Simulation summary

Calculations on the recoil ejection of B from the surface of free monolayer of h-BN (kick 25° from the outward normal at a random open azimuth to the B atom, which has 3 B-N bonds to the surface and is outermost, 4.06 nm² cell at 0 K) with r²SCAN molecular dynamics (remark: not checked against measurements) yield an outward kinetic energy of escaped boron (estimated, 21 eV recoil) of 0.66 eV, an outward kinetic energy of escaped boron (estimated, 21.7 eV recoil) of 1.57 eV, an outward kinetic energy of escaped boron (estimated, 23.18 eV recoil) of 3.21 eV and an outward kinetic energy of escaped boron (estimated, 26.44 eV recoil) of 6.38 eV.